First-principles data

With DFT-HSE06, we obtain for a (100)-oriented surface of tetragonal barium vanadium nickel phosphide (BaVNiP$_{2}$) in #119 (5.8 Å thin film) (remark: doubtful: it includes the strain energy of another functional's geometry) a surface energy of 1.30 J/m2.

With PET-MAD-S 1.6 (machine-learned potential), we obtain for tetragonal intermetallic ScZrInGa(110) in #99 (6.5 Å thin film) a surface energy of 1.32 J/m2.

Calculations on the (11-20) surface of IrCo2Ni in P-6m2 (7.8 Å film) with r2SCAN+rVV10 (remark: doubtful: it includes the strain energy of another functional's geometry) yield a surface energy of 2.86 J/m2.

With DFT-r2SCAN, we obtain for hexagonal ordered Ba$_{0.5}$Sr$_{0.5}$Au$_{2}$(11$\bar{2}$0) in #191 (9.5 Å thin film) a surface energy of 0.76 J/m2.

Calculations on the (10-10) surface of MgCdZnSe3 in P63mc (10.8 Å film) with HISS (remark: doubtful: it includes the strain energy of another functional's geometry) yield a surface energy of 0.36 J/m2.

With DFT-r2SCAN, we obtain for the (11-20) surface of NiAl5 in P-3m1 (5.6 Å film) a surface energy of 1.22 J/m2.

With DFT-PBEsol, we obtain for monoclinic ordered InAs$_{0.4}$Sb$_{0.6}$(010) in #8 (6.7 Å thin film) a surface energy of 0.49 J/m2.

Calculations on the (10-10) surface of CoAuCuSn3 in P-3m1 (10.6 Å film) with PET-OMat-S (machine-learned potential) yield a surface energy of 0.73 J/m2.

With HSE12s, we obtain for the (001) surface of BaSr2Pd in Cmcm (5.2 Å film) (remark: doubtful: it includes the strain energy of another functional's geometry) a surface energy of 0.36 J/m2.

With BEEF-vdW, we obtain for the (010) surface of SrAgZn2In in Imm2 (8.7 Å film) (remark: doubtful: it includes the strain energy of another functional's geometry) a surface energy of 0.66 J/m2.

With DFT (LDA), we obtain for the (11-20) surface of HfTaB4 in P6/mmm (9.3 Å film) (remark: doubtful: it includes the strain energy of another functional's geometry) a surface energy of 3.34 J/m2.

With r2SCAN+SOC, we obtain for tetragonal intermetallic Pt$_{2}$ZnGa$_{2}$(100) in #127 (10.4 Å thin film) (remark: doubtful: it includes the strain energy of another functional's geometry) a surface energy of 1.56 J/m2.